At the HSE level, HfCsCl5 (Immm, #71) shows a calculated band gap of 4.59 eV. At the r²SCAN level, CuBa2O4 (I4/mmm, #139) shows a reflectance (450 nm) of 41 %, a reflectance (550 nm) of 38 %, a reflectance (633 nm) of 42 % and a reflectance (650 nm) of 43 %. At the r²SCAN level, AgCuCa2 (P21/m, #11) shows an elastic constant (C46) of -0.6 GPa. At the r²SCAN+U shifted to the HSE06 gap level, CrSr2O4 (P21/c, #14) shows a refractive index at 589 nm (at 3° from c) of 1.88, a refractive index at 589 nm (nearly perpendicular to the bc plane) of 1.95 and a refractive index at 589 nm (along b) of 1.96. According to r²SCAN, TiZr6As2 (P-62m, #189) has a field gradient Vzz (Ti) of 0.69 ×10²¹ V/m², a field gradient's asymmetry (Ti) of 0.00, a quadrupole coupling size (Ti) of 4.12 MHz, a highest NQR line (Ti) of 0.882 MHz, a field gradient Vzz (As) of 2.05 ×10²¹ V/m² and a field gradient's asymmetry (As) of 0.00. At the r²SCAN shifted to the HSE06 gap level, CaZnAsO4F (C2/c, #15) shows a refractive index at 589 nm (nearly perpendicular to the bc plane) of 1.73, a refractive index at 589 nm (at 10° from c) of 1.73 and a refractive index at 589 nm (along b) of 1.76. According to r²SCAN+rVV10, K2NaRhBr6 (P21/c) has a calculated least direct gap of 1.67 eV. At the r²SCAN level, B2 MgAu (Pm-3m) shows a shear modulus of 33.3 GPa, a Young's modulus of 89.3 GPa, a Poisson ratio of 0.34, a density of 10.5 g/cm³, a hydrostatic bulk modulus of 92.5 GPa and a universal anisotropy index of 2.5. According to r²SCAN, BaNiAs2 (Cmcm) has a field gradient Vzz (Ba) of 1.38 ×10²¹ V/m², a field gradient's asymmetry (Ba) of 0.65, a quadrupole coupling size (Ba) of 7.88 MHz, a highest NQR line (Ba) of 4.21 MHz, a field gradient Vzz (Ni) of -1.66 ×10²¹ V/m² and a field gradient's asymmetry (Ni) of 0.39. At the r²SCAN+SOC level, SrK2CsCl5 (Immm, #71) shows a valence spin splitting of 0.00 meV, a valence spin splitting coefficient α of 0.00 eV Å, a conduction spin splitting of 0.00 meV and a conduction spin splitting coefficient α of 0.00 eV Å. According to r²SCAN, FeZn (Pmma) has a states at the Fermi level of 0.41 per eV per atom. According to r²SCAN, BaZnSbF (P4/nmm) has an interband ε2 (0.5 eV) of 0.02, an interband ε2 (0.75 eV) of 0.02, an interband ε2 (1 eV) of 0.10, an interband ε2 (1.25 eV) of 0.15, an interband ε2 (1.5 eV) of 0.16 and an interband ε2 (2 eV) of 1.0. At the r²SCAN level, MnLuSi (Pnma, #62) shows a mean interband ε2 from 800 to 2500 nm of 28. According to r²SCAN, Hf2Pd2Al (P4/mbm) has an electrons per atom (filled shells, Hf 5d) of 2.9, a band centre from the Fermi level (filled shells, Hf 5d) of -2.68 eV, an electrons per atom (filled shells, Pd 4d) of 9.1, a band centre from the Fermi level (filled shells, Pd 4d) of -4.22 eV, an electrons per atom (filled shells, Al 3p) of 2.4 and a band centre from the Fermi level (filled shells, Al 3p) of -2.72 eV. At the r²SCAN level, PaScNa2S4 (P2/m, #10) shows a field gradient Vzz (Sc) of -0.34 ×10²¹ V/m², a field gradient's asymmetry (Sc) of 0.10, a quadrupole coupling size (Sc) of 1.78 MHz and a highest NQR line (Sc) of 0.382 MHz. According to r²SCAN, AlNaSbH (R-3m, #166) has an energy above hull of 0.0 meV/atom, a cohesive energy of 2.77 eV/atom, a density of 3.23 g/cm³ and a formation energy with spin-orbit coupling of -0.380 eV/atom. At the r²SCAN+U level, Ni2NaO4 (Pc, #7) shows a formation energy of -1.15 eV/atom. At the r²SCAN level, Pb3NiHo5 (P63/mcm, #193) shows a mean Bader basin volume (Ho) of 18.9 Å³, a mean Bader basin volume (Ni) of 23.0 Å³ and a mean Bader basin volume (Pb) of 39.7 Å³. According to r²SCAN, MnCa5P4 (Cm, #8) has a mean electron effective mass of 1.80 m_e. At the r²SCAN shifted to the HSE06 gap level, HfGd2S5 (Pnma, #62) shows a calculated onset above band gap of 0.48 eV, an onset of direct absorption at 10 per μm of 3.05 eV, a direct absorption at 589 nm of 0.18 per μm and an efficiency of an ideal solar cell 0.5 μm thick by direct absorption of 12.2 %. According to r²SCAN+rVV10, C8H7CoN3O2S2 (P-1) has an elastic constant (C44) of 2.6 GPa, an elastic constant (C55) of 3.1 GPa, an elastic constant (C66) of 6.0 GPa, an elastic constant (C14) of 0.2 GPa, an elastic constant (C15) of 2.1 GPa and an elastic constant (C16) of -2.9 GPa. According to r²SCAN, InPdY2 (P4/mmm, #123) has a formation energy of -0.69 eV/atom. At the r²SCAN+U level, Pt2Ni4O9 (P-3c1, #165) shows a calculated band gap with spin-orbit coupling of 0.00 eV. Experiment gives Cu[B(OH)4]Cl (P4/n) a density of 2.81 g/cm³ (bandylite, from X-ray cell). According to r²SCAN, CuBO4H4Cl (P4/n, #85) has a shear modulus of 23.3 GPa, a Young's modulus of 59.7 GPa, a Poisson ratio of 0.28, a density of 2.77 g/cm³, a hydrostatic bulk modulus of 34.8 GPa and a universal anisotropy index of 5.3. At the r²SCAN level, MgFeRh2 (Fm-3m) shows a states at the Fermi level of 0.44 per eV per atom. At the r²SCAN level, Pu3SrK4O12 (Im-3m, #229) shows a volume of 15.9 Å³/atom. At the r²SCAN+rVV10 level, Pu2SbTe (P4/mmm, #123) shows a magnetisation of 1.02 T and a spin polarisation at Fermi level of 96 %. At the r²SCAN level, Au2Ca3Ge3 (Cmcm, #63) shows a colour CIELAB (L*) of 74, a colour CIELAB (a*) of -3, a colour CIELAB (b*) of -3 and a colour CIELAB (C*) of 4. At the r²SCAN level, Au6Ca2Sb (P-3m1, #164) (remark: metallic, and in good metals electrons carry most of the heat) shows a bulk over shear modulus of 5.55, a longitudinal sound speed of 3.01 km/s, a transverse sound speed of 1.15 km/s, a mean sound speed of 1.30 km/s, a Debye temperature of 139 K and a minimum lattice thermal conductivity of 0.38 W/(m K). At the r²SCAN level, AgReO4 (I41/a) shows a mean Bader basin volume (Ag) of 17.7 Å³, a mean Bader basin volume (Re) of 10.5 Å³ and a mean Bader basin volume (O) of 13.8 Å³. According to r²SCAN, Ca3Ge4 (P63/m, #176) has a volume of 23.7 Å³/atom. According to r²SCAN, tripotassium vanadate (I-42m, #121) has an electron mass (in the ab plane) of 1.6 m_e and an electron mass (along c) of 1.7 m_e.